Computed values

Q: What does r2SCAN+D3(BJ)+SOC give for Hf2TeSeS8 (space group P-1) (remark: doubtful: the cell and its end members may not have kept one structure)?
A: The ΔH_mix relative to HfTeS4 (C2/m) and HfSeS4 (C2/m) is 4.879 meV per atom.